DFT results

compound, system, method, remark, result
low-density amorphous form of SiO2, "reaction Si-O + H2O → Si-OH + H-O of one molecule with one Si-O bond, prior to gas exposure, at one typical 1.63 Å bond between the Si to be attacked (bound to 4 O) and the leaving O (bound to 2 Si, bond angle 136°)", r2SCAN+rVV10, the glass is a bond-switching model, net atomic charge on the attacked Si (Bader) 3.26 e; net atomic charge of the leaving O from Bader analysis -1.63 e
Ta_6 cluster on 1L-WS2, -, r2SCAN+rVV10, "this method missed its lab check; reactions weren't searched for, so a lower one may exist", ΔE (surface-bond-breaking vs lowest-energy intact configuration) -1.40 eV
"InGaZnO4 (amorphous, quench rate = 270 K/ps)", "O atom (bonded to 1 In, 1 Ga and 1 Zn; 3.49 Å from the defect) at an O vacancy holding one H (charge -1; as H on metal; the missing O was bonded to 2 In, 1 Ga and 1 Zn; nearest metals In at 1.9 Å, Ga at 1.9 Å, Zn at 2.0 Å, In at 2.7 Å and Ga at 3.6 Å)", LAK on r2SCAN geometries, "such values missed their lab check; a learned potential made the glass; it may ionize in a larger cell; metals trap two of the electrons, and in HSE06 such forms are almost never as stable as charge +1", NQCC C_Q for ¹⁷O 5.21 MHz
the reaction Ru(EtCp)(dmpd)* + O* → Ru(EtCp)* + CH3C(CH2)CHC(CH2)(CH3)O* on Ru(10-15), "dmpd: 2,4-dimethylpentadienyl", harmonic transition-state theory on rev-vdW-DF2, "this method missed its lab check on barriers; the saddle is only one stage's, and another may be higher; a lower path, on which other bonds change too, may exist; the barrier may be far too high, as the path may not begin at the reactant's lowest pose; DFT didn't follow the whole path", "log10 of the forward rate constant in site⁻¹ s⁻¹ at 200 °C and unit coverages -23.1; log10 of the forward rate constant in site⁻¹ s⁻¹ at 300 °C and unit coverages -16.9; log10 of the forward rate constant in site⁻¹ s⁻¹ at 400 °C and unit coverages -12.5; 300 °C reverse rate constant per site at unit coverages, log10(k/s⁻¹) -21.6"